Calculated properties

Within PBEsol ΔSCF on r2SCAN+rVV10 geometries, an As atom (bonded to 3 H, and to Pt of the surface) of intact adsorbed AsH3 on clean Pt(111) (at a coverage of 0.94/nm²) (remark: not checked against measurements; at best metastable, as a reacted form is lower) is found to have a core-level As 3d5/2 binding-energy shift (relative to As bonded to 3 H in gaseous AsH3, after adding the adsorbate-free surface's work function) of -0.59 eV.